formula, space group, system, method, remark, result
Cu2MgO4, I41/a, "F(O), μ_i fixed by the host's decomposition phases", r²SCAN with HSE06 band edges, further charges may be stable, defect formation energy E^f for a mid-gap Fermi level 0.79 eV
Cu2SiSe1.875S1.125, Cc, random alloy, DFT (r2SCAN), -, formation energy from the elements -0.42 eV/atom
NiPt, I41/amd, "(0 0 1)-oriented surface, terminated by NiPt over NiPt", DFT (r2SCAN), -, surface formation energy 2.22 J m⁻²
chalcopyrite silver indium ditelluride, -, "In(Te), Δμ at the growth limit of lowest defect ΔH_f", r²SCAN+rVV10 with HSE06 band edges, -, defect formation energy E^f for a mid-gap Fermi level 2.00 eV
anti-Ruddlesden–Popper Ca4Bi2O, -, O(Bi), hybrid DFT (HSE06), further charges may be stable, (1-/1+) CTL above the VBM 1.16 eV; (1-/1+) CTL below the CBM 0.26 eV
PbSb2O6-type CaSb2O6, P-31m, "N on O's site, in the growth that favours it most", r²SCAN with HSE06 band edges, further charges may be stable, "defect formation energy ΔH_D,q (q = 0, E_F = E_V) 3.52 eV; defect formation energy ΔH_D,q (q = -1, E_F = E_V) 6.61 eV"
Al2SiTe, I-42d, Te(Al), r²SCAN+rVV10 with HSE06 band edges, -, photoluminescence linewidth at 300 K for recombination of a valence-band hole with the defect in charge state -1 0.22 eV
Ba2Mn2As2O, C2/m, "(2 0 -1)-oriented surface, terminated by As over Mn", DFT (r2SCAN), -, sphere-integrated magnetisation of the outermost manganese atoms 3.73 μB
Ba3Rh(CN)3, P63/m, "(0001) surface, ending in Ba3Rh(CN)3 over Ba3Rh(CN)3, from the bulk band edges", DFT (r2SCAN), -, conduction band minimum below the vacuum level 1.85 eV
BaTb2S4, Pnma, "Cr(Tb), Wyckoff 4c, x = 0.08, y = 0.25, z = 0.9, in the chemical potential limit that most favors the defect", r²SCAN+rVV10 with HSE06 band edges, further charges may be stable, defect formation energy E^f for a mid-gap Fermi level 0.76 eV
La2Pd2O5, P42/m, V(Pd), r²SCAN with HSE06 band edges, further charges may be stable, unpaired electron number in the q = -1 state 1; unpaired electron number in the q = -2 state 0.00
MnTa2Se6, C2/m, "(4 0 -1)-oriented surface, terminated by Se over Ta", r²SCAN+rVV10, -, surface formation energy 0.31 J m⁻²